Calculated properties

Formula  Symmetry  Case  Functional  Remark  Mode frequency (harmonic) [1/cm]
beta-trisilicon tetranitride  P63/m, No. 176  hafnium–magnesium defect pair (Hf(Si)–Mg(Si)), charge 0, C1 symmetry, local vibrational mode: the 3rd highest of 4, mostly of atoms other than the defect's Mg, in a phonon gap  HSE06 at r²SCAN's lattice  its lab check passed, but had no case like this  789